DFT results

## CdCl2-type Cl2Co, free-standing 2D crystal, 4 layers
r²SCAN+rVV10 results
largest spin moment on one atom: 2.603 μB

## PbO-type FeTe, free-standing 2D crystal, 1 layer
LDA results
largest spin moment on one atom: 1.799 μB

## Br3ClCuMg [Cm], free-standing 2D crystal, 2 layers
r²SCAN+rVV10 results
largest spin moment on one atom: 0.501 μB

## AlGa5P6 [P3m1], Sn-for-Ga substitution (site 3 of 5), 20% Sn
r2SCAN results
largest spin moment on one atom: 0.192 μB

## AgP2Se6V [C2], free-standing 2D crystal, 1 layer
PBE results
largest spin moment on one atom: 2.114 μB

## epsilon-FeSi(001) slab [P213], 4.4 Å film
PBEsol results
largest spin moment on one atom: 1.872 μB

## O3TiV [R3c]
LDA results
largest spin moment on one atom: 1.208 μB

## Mo3Se8W [Pmm2], neutral Mo on the Se site (site 1 of 4), 24-atom cell
r2SCAN results
largest spin moment on one atom: 1.887 μB